Computed values

Crystal; Space group; Case; Method; Remark; Result; experiment
YBi3O4Se2; Amm2; biaxially strained by +0.5% in the (001) plane; r2SCAN meta-GGA; -; calculated E_gap 1.8 eV; -
Hf2S3Te; P3m1; -; r2SCAN+rVV10; -; atomic volume 24 Å³/atom; -
AlAsSiO; P4/nmm; -; DFT-LDA; -; calculated E_gap 0.0 eV; -
Sc2Y; I4/mmm; -; optB88-vdW; -; "average DOS within approximately ±0.2 eV of the Fermi level 1.740 states/eV per atom; mean Fermi velocity ⟨vF⟩ 2.469 10⁵ m/s"; -
Mo-Pd compound MoPd4; R-3m; -; rSCAN; -; average DOS within approximately ±0.2 eV of the Fermi level 1.263 states/eV per atom; -
strontium zirconium titanium nitride Sr2ZrTiN4; P4mm; -; vdW-DF-cx; -; calculated lowest direct band-gap energy E_dir 0.856 eV; -
IrSF; P3m1; P = 6 GPa; optPBE-vdW; -; atomic volume 15 Å³/atom; -
Sn2GeSe3; P3m1; -; r2SCAN meta-GGA; -; effective mass of electrons 0.24 mₑ; -
HfTiBS; P63mc; -; MACE-MPA-0 (machine-learned potential); -; E_form -1.1 eV per atom; -
Ru-Ni-Al compound RuNi2Al3; P-3m1; -; DFT-LDA; -; E_form -0.7 eV per atom; -
NaZr2AsTe2; R-3m; -; DFT (PBEsol); -; E_form -1.1 eV per atom; -
Nb-V-Fe compound NbVFe; Imma; biaxially strained by -1.2% in the (010) plane; HSE06 hybrid DFT; -; calculated E_gap 0.0 eV; -
Ti-Co-Ir-Al compound TiCoIrAl; Pmmm; -; HISS; -; calculated E_gap 0.0 eV; -
barium silver fluoride BaAg2F8; I422; -; DFT (PBEsol); -; atomic volume 18 Å³/atom; -
B1 magnesium monoxide; -; -; DFT-LDA; -; static εr 9; static permittivity = 9.7 (periclase, at 1 MHz)
Mn-Ir compound MnIr4; I4/m; -; PBEsol+DMFT; not the ground state; "largest screened d-shell local moment in the paramagnetic phase 2.821 Bohr magnetons; instantaneous d-shell moment (maximum over sites) 3.208 Bohr magnetons"; -
Fr4ClBr3; Pm-3m; -; PET-MAD-S 1.6 (machine-learned potential); without LO-TO splitting; maximum zone-center phonon frequency (no LO-TO splitting) 55 cm^-1; -
rubidium gold hydride Rb2AuH5; I4mm; biaxially strained by +2.4% in the (001) plane; HISS+SOC; without LO-TO splitting; maximum zone-center phonon frequency (no LO-TO splitting) 2151 cm^-1; -
laitakarite (Bi4Se2S); -; P = 1.5 GPa; vdW-DF3-opt2; -; average DOS within approximately ±0.2 eV of the Fermi level 0.113 states/eV per atom; -
In4Ni4BiSb3; P-43m; -; HSE06 hybrid DFT; -; E_form -0.2 eV per atom; -
Sc-Ni-Cu-Zn compound ScNiCuZn; F-43m; -; r2SCAN meta-GGA; -; "calculated density 6.949 g/cm³; mean nearest-neighbour distance 2.623 angstrom; lattice parameter a 6.058 angstrom; average Sc-site bond length (14 nearest neighbors) 2.797 angstrom"; -
InGaS2; P21/m; -; MACE-MPA-0 (machine-learned potential); -; lowest optical phonon frequency at Γ (imaginary shown as negative) 29.25 cm^-1; -
gallium lead bromide Ga2PbBr6; R3; biaxially strained by -3% in the (0001) plane; SevenNet-0+D3(BJ) (machine-learned potential); -; "E_strained − E_unstrained 5.751 meV atom⁻¹; mean in-plane normal stress in the tension-positive convention -1.028 GPa"; -
Sn6SiO8; F-43m; +3.38% shear, axes [110] and [001]; DFT (PBEsol); -; "E_strained − E_unstrained 1.762 meV atom⁻¹; σ_shear 0.939 GPa"; -